First-principles data

Q: What does G0W0@ωB97X-D3(BJ)//ωB97X-D3(BJ) give for gaseous CoFCl(tmeda) (name: chlorofluoro(tetramethylethylenediamine)cobalt) (remark: not checked against measurements)?
A: The EB of occupied level 37 (numbered from the HOMO, degenerate levels grouped) is 17.7 eV, the EB of occupied level 38 (numbered from the HOMO, degenerate levels grouped) is 20.0 eV, the EB of occupied level 39 (numbered from the HOMO, degenerate levels grouped) is 21.1 eV, the EB of occupied level 40 (numbered from the HOMO, degenerate levels grouped) is 22.5 eV, the EB of occupied level 41 (numbered from the HOMO, degenerate levels grouped) is 22.6 eV and the EB of occupied level 42 (numbered from the HOMO, degenerate levels grouped) is 22.7 eV.